Computed values

At the r2SCAN+rVV10 level, LaIr3B2 [P6/mmm] shows a net magnetic moment of 0.00 μB/atom.
At the r2SCAN+rVV10 level, BaH2SI2 [Pnma, #62] shows a net magnetic moment of 0.00 μB/atom.
At the DFT (r2SCAN) level, Li2SrHfF8 [I-4] shows a net magnetic moment of 0.00 μB/atom.
At the r2SCAN+rVV10 level, Li3HSe [P6_3/mmc, #194] shows a net magnetic moment of 0.00 μB/atom.
According to r2SCAN+rVV10, Rb3Ag3Sn14Sb6 [Pm-3] has a net magnetic moment of 0.00 μB/atom.
At the r2SCAN+rVV10 level, NbTeCl [R3m, #160] shows a net magnetic moment of 0.00 μB/atom.
At the DFT (r2SCAN) level, In2Pb [P6/mmm] shows a net magnetic moment of 0.00 μB/atom.
At the DFT (PBEsol) level, Zr2TiNbSb2 [P-4m2, #115] shows a net magnetic moment of 0.00 μB/atom.
According to DFT (r2SCAN), Th2AsS [P4/mmm] has a net magnetic moment of 0.00 μB/atom.
At the hybrid DFT (HSE06) level, KLiTiO3 [Cmcm, #63] shows a net magnetic moment of 0.00 μB/atom.
According to DFT (r2SCAN), Ta3Nb3BeSn2 [P-62m, #189] has a net magnetic moment of 0.00 μB/atom.
At the r2SCAN+rVV10 level, KBCN [Cc] shows a net magnetic moment of 0.00 μB/atom.
At the r2SCAN+rVV10 level, Li2AgAl [F-43m, #216] shows a net magnetic moment of 0.00 μB/atom.
At the r2SCAN+rVV10 level, K2CdSiTe4 [C2, #5] shows a net magnetic moment of 0.00 μB/atom.
According to DFT (r2SCAN), BaLa2MgO5 [I4/mcm, #140] has a net magnetic moment of 0.00 μB/atom.
At the r2SCAN+rVV10 level, Rb2MgTe2 [Ibam, #72] shows a net magnetic moment of 0.00 μB/atom.
According to r2SCAN+rVV10, Ca4NF5 [Immm, #71] has a net magnetic moment of 0.00 μB/atom.
At the DFT (r2SCAN) level, Ag2TaNbO6 [P2_1/c, #14] shows a net magnetic moment of 0.00 μB/atom.
According to DFT (r2SCAN), LaAc3Ni2Pd2 [Pmm2, #25] has a net magnetic moment of 0.00 μB/atom.
At the r2SCAN+U level, NaLiNiF6 [P312, #149] shows a net magnetic moment of 0.00 μB/atom.
At the DFT (r2SCAN) level, TiNbSbO6 [P-1, #2] shows a net magnetic moment of 0.00 μB/atom.
At the r2SCAN+rVV10 level, SnO(SeO4) [C2/c] shows a net magnetic moment of 0.00 μB/atom.
At the DFT (r2SCAN) level, Sr2OF2 [P3m1, #156] shows a net magnetic moment of 0.00 μB/atom.
At the r2SCAN+rVV10 level, K2Li2Be3F10 [P2/c, #13] shows a net magnetic moment of 0.00 μB/atom.
According to DFT (r2SCAN), Pb2VO2(SeO3)2Cl [P21] has a net magnetic moment of 0.00 μB/atom.
At the DFT (r2SCAN) level, UNi2B2 [I4/mmm, #139] shows a net magnetic moment of 0.00 μB/atom.
At the DFT (r2SCAN) level, PtIrO4 [Cmmm, #65] (remark: the magnetic order is undecided) shows a net magnetic moment of 0.00 μB/atom.
At the r2SCAN+rVV10 level, CsLaSe2 [R-3m, #166] shows a net magnetic moment of 0.00 μB/atom.
At the DFT (r2SCAN) level, CaTl2Pb [P4/mmm] shows a net magnetic moment of 0.00 μB/atom.
At the r2SCAN+rVV10 level, Zn12Sb2S15 [Cm, #8] shows a net magnetic moment of 0.00 μB/atom.
According to rev-vdW-DF2, Cd(OH)2 (cadmium hydroxide) [P2_1, #4] has a net magnetic moment of 0.00 μB/atom.
At the r2SCAN+rVV10 level, Ca2HfS4 [Cmmm] shows a net magnetic moment of 0.00 μB/atom.